{"compound": "hydroxylated (001) surface of monoclinic HfO₂ with 7.6 bridging OH groups per nm²", "system": "surface O atom (bonded to H and 2 Hf, and to Hf of the adsorbate; 0.2 Å above the adsorbate-free surface's top heavy atom) beside intact adsorbed HfCp(NMe2)3, at a coverage of 0.95/nm²", "method": "HSE06 ΔSCF on r2SCAN+rVV10 geometries", "remark": "its lab check passed, but had no case like this; partly dissociated, with a bond stretched by over 18%; at best metastable, as a reacted form is lower", "binding energy Eb of the oxygen 1s level with respect to the vacuum level of the surface without adsorbates (calibrated to one measured line) [eV]": 536.76, "EB(O 1s) − EB(substrate O 1s) [eV]": 1.45}
{"compound": "ZnEt2 adsorbed on bare β-Si3N4(10-10)", "system": "molecularly adsorbed at 0.76 per nm²", "method": "ωB97M-V//r2SCAN+rVV10", "remark": "not checked against measurements; at best metastable, as a reacted form is lower in r2SCAN+rVV10", "electronic adsorption energy ΔE_ads, exothermic negative [eV]": -1.55}
{"compound": "amorphous-phase In₂O₃", "system": "In atom (bonded to 6 O; 3.37 Å from the defect) at an O vacancy (charge +2; the missing O was bonded to 3 In; nearest metals In at 2.0 Å, In at 2.1 Å, In at 2.2 Å, In at 3.4 Å and In at 3.6 Å)", "method": "HSE06 on r2SCAN geometries", "remark": "such values missed their lab check, which had only other elements; a learned potential made the glass", "C_Q(¹¹⁵In) [MHz]": -245}
{"compound": "bilayer of H-WSTe (S-W-Te from the bottom) in AbA BaB stacking", "system": "stacking written from the bottom layer up, anion sites capitalized", "method": "rev-vdW-DF2", "remark": "not checked against measurements; rough, as the gap is nearly or fully closed; sensitive to the choice of valence shells", "d_int (distance between the layers' facing atomic planes) [Å]": 3.222}
{"compound": "hydrogen at the coincidence-lattice interface of iridium (111) with the (0001) face of β-phase Si₃N₄", "system": "area per solute 1.60 nm², supercell with 25:3 surface cells, rotation angle 30°, in-plane strains in Si₃N₄ of 3.2% and 3.2%", "method": "r²SCAN", "remark": "this method missed its lab check; an idealized interface, with no sites tried inside the Si3N4; the fracture surfaces are metastable", "Rice-Wang change in work of separation per solute atom, solute on the Ir fracture surface (negative if embrittling) [eV]": 0.34, "W_sep(segregated) − W_sep(clean), solute on the Ir free surface [J/m²]": 0.03}
{"compound": "TaN", "space_group": "P-6m2", "system": "Be on Ta's site", "method": "PBEsol on r2SCAN geometries", "remark": "not checked against measurements", "solution energy of Be relative to bulk Be and bulk Ta [eV]": 3.47}
{"compound": "gas-phase reaction HfCl4 + SiH3OSiOSiH3 → Hf(SiCl(OSiH3)2)Cl3", "system": "second reactant: a molecular model of a twofold Si, which is a silylene; surface modeled: silica", "method": "transition-state theory with Eckart tunneling on r2SCAN-D4//ωB97X-D3(BJ)", "remark": "not checked against measurements; overstated, as the saddle lies below the reactants", "log10 of the high-pressure-limit rate constant (cm³ molecule⁻¹ s⁻¹) at 300 °C": -10.7}
{"compound": "GaN(0001)–Al₂O₃ interface structure", "system": "interstitial H (charge -1; 3.2 Å into the amorphous Al2O3 from the interface at the N face (000-1) of GaN; nearest its centre are H at 0.0 Å, Al at 1.7 Å and Al at 1.8 Å) in a stack", "method": "PBEsol on HSE06 geometries", "remark": "atoms' shifts narrowly missed their lab check; one small model of the interface; the glass has partly ordered; includes a wider rearrangement of the stack", "defect-induced initial-state Al 2p binding-energy shift for one atom 3.1 Å from the defect center (higher-valued of 2 site types at that distance) [eV]": -0.14, "defect-induced Al 2p XPS binding energy shift in the initial-state approximation, averaged over 2 atoms located 3.2 Å from the center of the defect [eV]": -0.41}
{"compound": "bare Co(0001)", "system": "Si atom (in BrSi; bonded to Br, and to 4 Co of the surface) of reacted SiBr4 (split into BrSi (on Co) and 3 × Br (on Co)), coverage 1.19 per nm²", "method": "PBEsol ΔSCF on r2SCAN+rVV10 geometries", "remark": "its lab check passed, but had no case like this; other products may be lower", "Si 2p3/2 core-level binding energy (CLBE, Fermi-level reference, aligned to one measured peak) [eV]": 99.76}
{"compound": "aqueous cleavage of the Zn-O bond of Zn(OH)(H2O)2-OGa(OH)2(H2O) (a cluster model of an oxide of In, Ga, Zn or Sn, such as IGZO or ITO) by HF with H3O⁺", "system": "reactants plus 3 explicit H2O, preformed etchant complex conc. 1 M, incoming group attaches to the metal first", "method": "PBE0-D3(BJ)/SMD//B3LYP-D4", "remark": "this method missed its lab check; the change with temperature is unreliable; the metal has fewer neighbors than in many solids, so may react far more easily than its film; the metal may hold too few waters; ωB97M-V's barriers on metals are below measured ones; forms with a further bridge, which can be much lower, were left out", "decadic logarithm of the Eyring–Polanyi rate per bond in s⁻¹ at 80 °C with the pre-formed etchant complex at 1 mol dm⁻³": 8.4}
{"compound": "Cl/Si(001)-(2×1) (fully covered apart from the reacting sites)", "system": "band of the Si-H stretch of SiH bonded to two Cl and Si (one mode per cell) at the reacting site after the step SiHCl3(g) → SiHCl2* + Cl* (at the two atoms of one dimer (bare Si and bare Si)), simulation cell of 2.4 nm²", "method": "rev-vdW-DF2", "remark": "the product may have lower forms", "mean bond distance of the stretching bonds [Å]": 1.489}
{"compound": "a 2-atom Ti cluster on bare rutile TiO2(110)", "system": "lowest form found, unreacted with the surface", "method": "r2SCAN+rVV10", "remark": "this method missed its lab check; the intact adatom is only metastable; rests on an intact structure that is metastable against reacting with the surface; depends on the slab's thickness", "island binding energy per atom with respect to well-separated adatoms (> 0 if bound) [eV]": -0.22, "dissociation energy for loss of one atom as an isolated adatom [eV]": -0.44}